First-principles data

Ni2CoSi6(10-10) surface in #164, 9.8 Å thick by PET-OMat-S (machine-learned potential) -> specific surface energy 1.48 J m⁻²
PdPtFe2(110) surface in #47, 4.3 Å thick by PBE (remark: doubtful: it includes the strain energy of another functional's geometry) -> specific surface energy 1.81 J m⁻²